At the r2SCAN level, the (001) face of BaNi2Ge (Pmmn, No. 59) (Ba termination above Ni2Ge) shows a surface energy of 0.54 J/m².

At the r²SCAN+rVV10 level, a chemically disordered alloy of ZnSn0.25Ge0.75As2 (I-42d, No. 122) shows a formation energy of -0.22 eV per atom.